Simulation summary

formula & symmetry & case & method & volume [Å³/atom] \\
\hline
Co2Cu3 & #166 & under biaxial strain of -1.5% in the (0001) plane & EAM (force field) & 11.3 \\
C2Co5Si & #140 & - & GGA-PBE & 9.2 \\
CrInO3 & #33 & AFM stacking of FM (001) layers & GGA-PBE & 10.8 \\
YLu3Ni4Sb4 & P-43m & at 9 GPa & r²SCAN & 18.9 \\
CaCdGeP2 & P63mc & +2% uniaxial strain along [11-20] & GGA-PBEsol & 22.7 \\
N2TiZr & #123 & under biaxial strain of +2.25% in the (100) plane & r²SCAN & 11.3 \\
Zr2SnO3 & P-6m2 & - & GGA-PBEsol & 13.9 \\
AlAsIn2Sb2 & #22 & under biaxial strain of +3% in the (001) plane & PET-OMat-S (machine-learned potential) & 26.1 \\